Crystal	Symmetry	Functional	Result
monoclinic Ca2AuZnN	P21/m, monoclinic	r²SCAN	CIELAB lightness 67; color coordinate a* 2; b* -3; C* (CIELAB color) 3
Hf3Ni2Ru	P4/mmm	r²SCAN	avg. Bader vol. (Hf) 13.8 Å3; avg. Bader vol. (Ni) 17.5 Å3; avg. Bader vol. (Ru) 20.7 Å3